First-principles data

Calculations on the initial uptake of bis(cyclopentadienyl)ruthenium after the inhibitor acetylacetone (enol) (100 Pa; a layer with a one-molecule gap in each cell wherever it stays) on bare TiN(100) substrate compared with an amorphous Si₃N₄ substrate exposing 4.3 NH₂ and 4.3 NH sites per nm² (precursor at 10 Pa) with transition-state theory on optB88-vdW//r2SCAN+rVV10 (no better than guessing on published processes) (remark: r2SCAN+rVV10 missed its lab check on sticking probabilities; first steps on ideal surfaces, not a film's selectivity; one patch of a glass that a learned potential made; the limits are for a further step that takes 1 s or no time; the slab has a lower form; this approach missed its lab check on selectivity; uptake on TiN(100) may be too low) yield a lower bound on log₁₀(r_TiN(100)/r_Si₃N₄) at 150 °C of 2.6, a lower bound on log₁₀(r_TiN(100)/r_Si₃N₄) at 250 °C of -0.1, a lower bound on log₁₀(r_TiN(100)/r_Si₃N₄) at 350 °C of -1.9, an upper limit of log10 of the uptake rate on TiN(100) over that on Si₃N₄ at 150 °C of 10.2, an upper limit of log10 of the uptake rate on TiN(100) over that on Si₃N₄ at 250 °C of 8.4 and an upper limit of log10 of the uptake rate on TiN(100) over that on Si₃N₄ at 350 °C of 7.2.